Calculated properties

TiAuGa (space group F4̄3m, No. 216), at the lattice parameters of HfAuGa by DD-PBE0 -> theoretical electronic band gap 0.7 eV
Zr3Se4Te2 (space group P3m1) by r2SCAN+D3(BJ) -> theoretical electronic band gap 0.0 eV
w-BN (space group P63mc), +2.25% shear strain between [11-20] and [1-100] by TPSS -> theoretical electronic band gap 5.2 eV; vs observed: unstrained BN (hexagonal, P63/mmc): band gap 5.9 eV (direct)
Y₃LuZn₂In₂ (space group I4mm, No. 107) by HSE -> theoretical electronic band gap 0.0 eV
GaZn₂Ge (space group R3m, No. 160), at the lattice parameters of GaAl₂Ge by GGA-PBEsol -> theoretical electronic band gap 0.0 eV
BaGa₃In (space group I4mm, No. 107) by HISS -> theoretical electronic band gap 0.0 eV
Mg₂Ge₂PSb₃ (space group C2, No. 5) by HSE -> theoretical electronic band gap 1.2 eV
SrZnSeO5 (space group C2/c), on the lattice of SrZnTeO5 by r²SCAN -> theoretical electronic band gap 0.8 eV
BaCaCdO3 (space group Cmcm) by HSE -> theoretical electronic band gap 3.4 eV
2H-PbI₂ by r2SCAN+rVV10 -> theoretical electronic band gap 2.6 eV; vs observed: band gap 2.3 eV (hexagonal, 300 K, direct)
Hf₆NiAl₂ (space group P6̄2m, No. 189) by GGA-PBEsol -> theoretical electronic band gap 0.0 eV
LiZrIrSn (space group F4̄3m, No. 216) by DD-PBE0 -> theoretical electronic band gap 1.8 eV
Bi₂Ge₂O₇ (space group C2/m, No. 12), P = 12 GPa by evGW0@PBEsol -> theoretical electronic band gap 3.7 eV
HfNiCuIn (space group F4̄3m, No. 216), under biaxial strain of -1% in the (001) plane by HSE -> theoretical electronic band gap 0.0 eV
Ba2Sr2As2O (space group I4/mmm) by HSE -> theoretical electronic band gap 1.2 eV
Hf₈Rh₂AgAu (space group I4/mmm, No. 139) by HSEsol -> theoretical electronic band gap 0.0 eV